Calculated properties

crystal, space group, case, method, remark, result, lab value
Po, Pm-3m, -, DFT (PBEsol), -, theoretical band gap 0.00 eV, "band gap 0 eV (metallic, no gap)"
ScPdAuAg, I-4m2, "neutral Sc-on-Au antisite, 32-atom cell, from the pure elements", DFT (PBEsol), -, defect formation energy 0.78 eV, -
WRuIr2O8, "Cmm2, #35", "neutral iridium vacancy defect (VIr) (site 2 of 2), 24-atom simulation cell, with respect to the elemental phases", r²SCAN+rVV10, doubtful: it includes the strain energy of another functional's geometry, defect formation energy 1.43 eV, -
Ti6Co5Cu, Immm, -, MACE-MPA-0 (machine-learned potential), without LO-TO splitting, top optical phonon 290 cm⁻¹, -
BaY2Ag3, -, "(110)-oriented film, ca. 8 Å thick, in the ordered crystal's own setting, outermost Ba sites occupied by Sr", r2SCAN meta-GGA, -, density of states within about 0.2 eV of the Fermi level 0.992 states/eV per atom, -
La6AgAu3, "Amm2, #38", -, BEEF-vdW, -, density of states within about 0.4 eV of the Fermi level 1.261 states/eV per atom; energy of mixing from La3Au2 and La3Ag2 in the I4/mmm structure -0.520 meV/atom, -
Y2ScAg, P4/mmm, "(110) surface, 7.4 Å film", HSE06 hybrid DFT, -, theoretical band gap 0.00 eV, -
Hf6FeSe2, "P31m, #157", -, r²SCAN-L, -, density of states within about 0.4 eV of the Fermi level 0.659 states/eV per atom, -
Ca2Zn3Ga4Si, "C222, #21", "cadmium substituting for gallium (CdGa) (site 3 of 3), sublattice concentration 1/12", HSE06 hybrid DFT, -, substitution energy 0.49 eV, -
Rb2CoI4, P21/m, "neutral I vacancy (site 1 of 3), 28-atom cell", DD-RSH-CAM, doubtful, theoretical widest gap near the Fermi level 4.050 eV, -
Sc3ZrPd2, "P4/mmm, #123", "(110) facet, slab thickness = 9.3 Å", r2SCAN meta-GGA, -, work function 3.45 eV, -
ScZrTaO6, "P4_2nm, #102", -, SevenNet-l3i5 (machine-learned potential), -, volume 12.5 Å³ per atom, -
SrAgVO4, "P2_1/m, #11", "titanium substituting for vanadium (Ti_V), sublattice concentration 1/4", AM05, -, net spin moment of the cell 0.995 μB; largest spin moment on one atom 0.227 μB, -
Mg5CdS6, C2/m, "(010) surface, 16.6 Å film", DFT (PBEsol), -, electron affinity 3.50 eV, -
Nb3Si2, "P4/mbm, #127", "(101) facet, slab thickness = 10.8 Å", DFT (PBEsol), -, work function 3.91 eV, -
In3PAs2, "Imm2, #44", "(100) facet, slab thickness = 6.4 Å", PET-MAD-S 1.6 (machine-learned potential), -, surface energy 0.67 J/m², -
K2HOCl, P21/m, "(010) surface, 8.3 Å film", WC, doubtful: it includes the strain energy of another functional's geometry, surface energy 0.31 J/m², -
PtPd5GeSi2, Amm2, -, DFT (PBEsol), -, density of states within about 0.2 eV of the Fermi level 0.202 states/eV per atom; shear modulus (Hill average) 52.18 GPa; Young's modulus (Hill average) 143.8 GPa; Poisson's ratio (Hill average) 0.378; longitudinal speed of sound in a polycrystal 4.914 km/s; transverse speed of sound in a polycrystal 2.176 km/s, -
WSnS2Se2, "Cm, #8", "two-dimensional crystal, 3 ML", r²SCAN+SOC, -, density of states within about 0.2 eV of the Fermi level 0.314 states/eV per atom, -
Sn3Ge3Si, "P1, #1", "neutral germanium vacancy defect (VGe) (site 1 of 6), supercell of 42 atoms", HSE12s, -, density of states within about 0.4 eV of the Fermi level 0.146 states/eV per atom, -
YbRu2Ge2, "I4/mmm, #139", "(100) facet, slab thickness = 8.4 Å", r²SCAN+SOC, -, work function 4.34 eV, -
YHOSe, P21/m, "(010) surface, 17.8 Å film", r2SCAN meta-GGA, -, ionization potential 4.97 eV, -
B2 BeTi, -, "neutral titanium antisite on the beryllium site (TiBe), supercell of 64 atoms", r2SCAN meta-GGA, "doubtful: the moment doesn't fit the electron count, so bands are partly filled on this k-mesh", theoretical gap between filled and empty levels 0.000 eV, -
CsRb2Cr3Se6, "Cm, #8", -, HSE06 hybrid DFT, -, shear modulus (Hill average) 28.40 GPa; Young's modulus (Hill average) 70.67 GPa; largest spin moment on one atom 3.229 μB; energy of mixing from RbCrSe2 and CsCrSe2 in the R3m structure 3.579 meV/atom; Poisson's ratio (Hill average) 0.244; longitudinal speed of sound in a polycrystal 4.063 km/s, -
Ni3In4, "C2/m, #12", "(110) facet, slab thickness = 7.8 Å", HSE06 hybrid DFT, -, work function 4.09 eV, -
β-lead dioxide, -, "vanadium substituting for lead, sublattice concentration 1/8", r2SCAN meta-GGA, -, lattice constant a 4.987 Å; lattice constant c 3.364 Å; mean distance from the doped site to its 6 nearest neighbours 1.961 Å; change in volume per atom -1.696 %, -
GaS2, "P-1, #2", -, rVV10, doubtful: it relaxed to a cell whose proportions differ from the given one's by over 8%, energy of formation -0.57 eV per atom, -
SnPt2SSe5, "P3m1, #156", "neutral selenium antisite on the platinum site (SePt) (next to 6 Se), 36-atom simulation cell, with respect to the elemental phases", DFT-LDA, doubtful: it includes the strain energy of another functional's geometry, defect formation energy 1.48 eV, -
CaAg2GeSi, I4mm, "(100) surface, 8.5 Å film", HSE03, doubtful, density of states within about 0.2 eV of the Fermi level 0.319 states/eV per atom, -
vanadium(III) oxyfluoride (VOF), "Pnma, #62", -, DFT-LDA, -, largest spin moment on one atom 1.896 μB, -
ZrNbMo2Cr4C4, I4mm, -, DFT (PBEsol), -, energy of formation -0.23 eV per atom, -
dicobalt boride (Co2B), "I4/mcm, #140", "iridium substituting for cobalt (IrCo), sublattice concentration 1/16", r2SCAN meta-GGA, -, density of states within about 0.4 eV of the Fermi level 0.698 states/eV per atom; spin polarisation near the Fermi level -55.97 %; net spin moment of the cell 20.44 μB; largest spin moment on one atom 1.510 μB, -